First-principles data

4H-silicon carbide in No. 186, interstitial Rh atom (Rh<sub>i</sub>), net spin 1 μB at charge 0 and 0 μB at charge -1 by DD-r2SCAN (remark: such values missed their lab check) -> vertical emission energy for radiative electron capture at charge state 0 1.04 eV, vertical optical ionization energy, electron to the conduction band, initial charge state -1 2.44 eV, vertical emission energy for radiative capture of a hole by the defect in charge state -1 1.07 eV, E<sub>opt</sub> (vertical), hole photoionization to the valence band from charge 0 2.47 eV
wurtzite GaN in P63mc, vacancy of Ga next to a vacancy of N, net spin 2 μB at charge +2 and 1 μB at charge +1 by HSE06 (remark: such energies were too low in their lab check) -> vertical emission energy for radiative electron capture at charge state +2 1.86 eV, vertical optical ionization energy, electron to the conduction band, initial charge state +1 2.92 eV, vertical emission energy for radiative capture of a hole by the defect in charge state +1 0.29 eV, E<sub>opt</sub> (vertical), hole photoionization to the valence band from charge +2 1.36 eV
monoclinic HfO2 in P21/c, Se on O's site, on the O site with 3 Hf neighbours at a mean 2.08 Å, net spin 0 μB at charge +2 and 1 μB at charge +1 by HISS (remark: it has rearranged away from the named sites; one charge is never the lowest (negative U); the host also self-traps holes; such values missed their lab check) -> vertical emission energy for radiative capture of a hole by the defect in charge state +1 0.92 eV, E<sub>opt</sub> (vertical), hole photoionization to the valence band from charge +2 5.36 eV
α-quartz SiO2 in P3221, Hf on Si's site next to interstitial H, net spin 0 μB at charge +1 and 1 μB at charge 0 by r2SCAN (remark: one charge is never the lowest (negative U); such energies were too low in their lab check) -> vertical emission energy for radiative electron capture at charge state +1 0.34 eV, vertical optical ionization energy, electron to the conduction band, initial charge state 0 3.83 eV, vertical emission energy for radiative capture of a hole by the defect in charge state 0 2.78 eV, E<sub>opt</sub> (vertical), hole photoionization to the valence band from charge +1 6.27 eV
monoclinic gallium oxide, Pt-for-Ga substitution (Pt<sub>Ga</sub>), on the Ga site with 6 O neighbours at a mean 2.00 Å, net spin 0 μB at charge +1 and 1 μB at charge 0 by DD-r2SCAN (remark: the host also self-traps holes; such values missed their lab check) -> vertical emission energy for radiative capture of a hole by the defect in charge state 0 2.39 eV
baddeleyite (zirconia), missing Zr atom (v<sub>Zr</sub>), net spin 1 μB at charge -3 and 0 μB at charge -4 by HSE06 (remark: one charge is never the lowest (negative U); such energies were too low in their lab check) -> vertical emission energy for radiative electron capture at charge state -3 1.83 eV, vertical optical ionization energy, electron to the conduction band, initial charge state -4 4.82 eV
monoclinic IGZO in No. 10, Mn-for-Ga substitution (Mn<sub>Ga</sub>), with its cations ordered, net spin 3 μB at charge +1 and 4 μB at charge 0 by HSE06 (remark: such energies were too low in their lab check) -> vertical emission energy for radiative electron capture at charge state +1 0.61 eV, E<sub>opt</sub> (vertical), hole photoionization to the valence band from charge +1 2.41 eV
silicon-I, C–As complex (C<sub>i</sub>–As<sub>Si</sub>), net spin 0 μB at charge +1 and 1 μB at charge 0, in a metastable form at charge 0 by r2SCAN (remark: such energies were too low in their lab check) -> vertical emission energy for radiative electron capture at charge state +1 0.27 eV, vertical optical ionization energy, electron to the conduction band, initial charge state 0 0.45 eV, vertical emission energy for radiative capture of a hole by the defect in charge state 0 0.33 eV, E<sub>opt</sub> (vertical), hole photoionization to the valence band from charge +1 0.51 eV
β-silicon nitride, S-for-N substitution (S<sub>N</sub>), on the N site with 3 Si neighbours at a mean 1.74 Å, net spin 1 μB at charge -2 and 0 μB at charge -3, in a metastable form at charge -3 by DD-r2SCAN (remark: it has rearranged away from the named sites; one charge is never the lowest (negative U); such values missed their lab check) -> vertical emission energy for radiative electron capture at charge state -2 0.64 eV, vertical optical ionization energy, electron to the conduction band, initial charge state -3 2.84 eV, vertical emission energy for radiative capture of a hole by the defect in charge state -3 4.11 eV, E<sub>opt</sub> (vertical), hole photoionization to the valence band from charge -2 6.31 eV